Simulation summary

CH3N(CH3)CH2C(CH3)O adsorbed on Al-terminated Ni2Al3(10-11)
functional: rev-vdW-DF2
remark: this method missed its lab check on binding energies
harmonic Gibbs free energy of adsorption at 10 Pa and 200 °C: -1.54 eV
harmonic Gibbs free energy of adsorption at 10 Pa and 300 °C: -1.21 eV
harmonic Gibbs free energy of adsorption at 10 Pa and 400 °C: -0.88 eV